Computed values

- Σ3 (22-1)/(001)[1-10] asymmetric tilt grain boundary in fcc Cu, extension normal to the interface at 0 K, in-plane cell vectors frozen, 42-site bicrystal, minimum width 2.5 Å, interfaces 13 Å apart, 450 eV kinetic energy cutoff, strain relative to the solute-free bicrystal length, tensile stress positive: r2SCAN (remark: not fully relaxed) normal stress σ at a strain of 19.5% 14.7 GPa, normal stress σ at a strain of 21% 14.7 GPa